Simulation summary

## Li$_4$Sc$_3$SbS$_8$ in R-3m
hybrid DFT (HSE06) results
calculated band gap with spin-orbit coupling: 1.79 eV

## Y$_6$Ir$_5$Ag in Immm
DFT (r2SCAN) results
calculated band gap with spin-orbit coupling: 0.00 eV

## AgAu$_3$ZnGa in P2$_1$/m
DFT (r2SCAN) results
calculated band gap with spin-orbit coupling: 0.00 eV

## Sc4Pd5Au in C2/m
DFT (r2SCAN) results
calculated band gap with spin-orbit coupling: 0.00 eV

## HfZrTa$_2$Sn$_2$ in I4mm
DFT (r2SCAN) results
calculated band gap with spin-orbit coupling: 0.00 eV

## SrAuAl$_4$Ge$_2$ in R-3m
DFT (r2SCAN) results
calculated band gap with spin-orbit coupling: 0.00 eV

## YIrAl in Pnma
DFT (r2SCAN) results
calculated band gap with spin-orbit coupling: 0.00 eV

## Zr$_2$Pd$_3$Au$_3$ in R32
DFT (r2SCAN) results
calculated band gap with spin-orbit coupling: 0.00 eV